Calculated properties

1. trigonal Pd$_{2}$Fe in P$\bar{3}$m1, #164: rVV10 average volume per atom 14.8 A^3/atom